Within r2SCAN+rVV10, a vacuum-separated HfO2 (011) slab containing 8 cation layers and constructed from the monoclinic structure (space group P21/c) (ε∥ = +1.5% (biaxial), no surface passivation) (remark: not checked against measurements) is found to have a surface energy (mean of both faces, relative to the equally strained crystal) of 1.92 J/m², an energy relative to the bulk monoclinic (P21/c) phase without strain of 589.7 meV per cation, an energy of the equally strained crystal that it was cut from relative to the bulk monoclinic (P21/c) phase without strain of 15.8 meV per cation and a magnitude of the difference between its faces' vacuum levels of 0.00 eV.
electron-impact dissociative attachment of LuCl3 gas forming LuCl2 and Cl⁻ was studied in CCSD(T)//ωB97X-D3(BJ) (remark: not checked against measurements), where its thermochemical threshold energy at 0 K equals 1.63 eV.
inward diffusion of H at the Ni-terminated δ-Ni2Si(100) surface (axes b < a < c, 1.9 H atoms/nm², from its most stable site up to 2.15 Å deep to that 2.15 to 4.3 Å deep) was studied in RPBE on rescaled rev-vdW-DF2 geometries (remark: not checked against measurements), where its overall barrier (without zero-point energy) equals 0.54 eV.
Within HSE06//r2SCAN+rVV10, the removal of one surface atom as H2O(g) on hydroxylated α-Al2O3(0001) with 15.3 bridge-bonded OH per nm², after HF adsorption of 5.8 per nm² (1.37 nm² surface cell) (remark: not checked against measurements; a rebuilt layer, which a real surface needn't reach; an upper bound) is found to have a removal energy (at the easiest site found, with any ligands taken from the surface) of 0.61 eV.